Calculated properties

At the DFT-PBEsol level, hexagonal Hf5Ge3 [P63/mcm] shows a shear modulus of 81 GPa and a Young's modulus of 205 GPa.
At the DFT-r2SCAN level, rhombohedral GaFe6 [R-3m] shows a shear modulus of 71 GPa and a Young's modulus of 186 GPa.